Calculated properties

thermal ALD of Ni2Al3 on Al-terminated Ni2Al3(10-11) from Ni(dmap)2, then AlH3(N(CH3)3), doses: 10 Pa for 2 s then 100 Pa for 10 s, with 5 s purges, dmap: 1-dimethylamino-2-propoxide
functional: a mean-field microkinetic model on r2SCAN+rVV10//rev-vdW-DF2 (worse than guessing on published processes)
remark: this model missed its lab check; growth from the precursor alone may be false; the precursor already loosens a ligand as it lands; the model has no sink for the precursor's carbon, so any that stays limits growth; saturation is unsure, as dense layers rebuild the surface; the cycles deposit an excess of the co-reactant's metal, off the film's composition, with solid Al2O3 favoured; the co-reactant alone keeps depositing its own metal; not yet steady
net Al gain per ALD cycle at a substrate temperature of 300 °C: 1.9e+06 atoms/nm²
net Ni gain per ALD cycle at a substrate temperature of 300 °C: 2.3 atoms/nm²

thermal ALD, film: Al₃Sc, starting surface: Al₃Sc(111), mixed Al/Sc termination, pulse sequence: ScI₃, AlH(CH₃)₂, doses: 10 Pa for 2 s then 100 Pa for 10 s, with 5 s purges
functional: a mean-field microkinetic model on optB88-vdW//rev-vdW-DF2 (worse than guessing on published processes)
remark: this model missed its lab check; saturation is unsure, as dense layers rebuild the surface; the cycles deposit an excess of the co-reactant's metal, with solid C favoured; the co-reactant alone keeps depositing its own metal; not yet steady
net Al gain per ALD cycle at a substrate temperature of 200 °C: 780 atoms/nm²
net Sc gain per ALD cycle at a substrate temperature of 200 °C: 0.0070 atoms/nm²
net Al gain per ALD cycle at a substrate temperature of 400 °C: 35 atoms/nm²
net Sc gain per ALD cycle at a substrate temperature of 400 °C: 0.00 atoms/nm²

thermal ALD of CuAl2 on Al/Cu-terminated θ-CuAl2(101) from Cu(acac)2, then Al(CH3)3, then H2, doses: 10 Pa for 2 s then 100 Pa for 10 s then 100 Pa for 10 s, with 5 s purges, acac: acetylacetonate
functional: a mean-field microkinetic model on optB88-vdW//rev-vdW-DF2 (worse than guessing on published processes)
remark: this model missed its lab check; growth from the precursor alone may be false; the precursor already loosens a ligand as it lands; the model has no sink for the precursor's carbon, so any that stays limits growth; saturation is unsure, as dense layers rebuild the surface; no growth of CuAl2, with solid Al2O3 favoured; that may be false, as this functional puts deposition too far uphill
net Al gain per ALD cycle at a substrate temperature of 100 °C: 0.00 atoms/nm²
net Cu gain per ALD cycle at a substrate temperature of 100 °C: 0.00 atoms/nm²

thermal ALD of CuAl on Al/Cu-terminated η2-CuAl(001) (axes b < c < a) from Cu(P(CH3)3)(acac), then AlI3, then H2, doses: 10 Pa for 2 s then 100 Pa for 10 s then 100 Pa for 10 s, with 5 s purges, acac: acetylacetonate
functional: a mean-field microkinetic model on r2SCAN+rVV10//rev-vdW-DF2 (worse than guessing on published processes)
remark: this model missed its lab check; growth from the precursor alone may be false; the model has no sink for the precursor's carbon, so any that stays limits growth; saturation is unsure, as dense layers rebuild the surface; no growth of CuAl, with solid Al2O3 favoured; that may be false, as this functional puts deposition too far uphill
net Al gain per ALD cycle at a substrate temperature of 400 °C: 0.00 atoms/nm²
net Cu gain per ALD cycle at a substrate temperature of 400 °C: 0.00 atoms/nm²

Ni(CH₂CHCH₂)₂/Al(CH₃)₂Cl/H₂ thermal ALD of NiAl (dosed in that order) on Al-terminated NiAl(100), doses: 10 Pa for 2 s then 100 Pa for 10 s then 100 Pa for 10 s, with 5 s purges
functional: a mean-field microkinetic model on rev-vdW-DF2 (worse than guessing on published processes)
remark: this model missed its lab check; growth from the precursor alone may be false; the model has no sink for the precursor's carbon, so any that stays limits growth; no growth of NiAl, with solid C favoured; that may be false, as this functional puts deposition too far uphill; the co-reactant alone keeps depositing its own metal
net Al gain per ALD cycle at a substrate temperature of 300 °C: 0.0090 atoms/nm²
net Ni gain per ALD cycle at a substrate temperature of 300 °C: 0.00 atoms/nm²
net Al gain per ALD cycle at a substrate temperature of 400 °C: 0.049 atoms/nm²
net Ni gain per ALD cycle at a substrate temperature of 400 °C: 0.028 atoms/nm²

thermal ABC-type ALD of CoAl (A = CoH(PF₃)₄, B = AlI₃, C = H₂) on Al/Co-terminated CoAl(110), doses: 10 Pa for 2 s then 100 Pa for 10 s then 100 Pa for 10 s, with 5 s purges
functional: a mean-field microkinetic model on r2SCAN+rVV10//rev-vdW-DF2 (worse than guessing on published processes)
remark: this model missed its lab check; growth from the precursor alone may be false; the slab's lower magnetic state isn't used; no growth of CoAl, with solid Co2P favoured; that may be false, as this functional puts deposition too far uphill
net Al gain per ALD cycle at a substrate temperature of 200 °C: -0.0055 atoms/nm²
net Co gain per ALD cycle at a substrate temperature of 200 °C: 0.00 atoms/nm²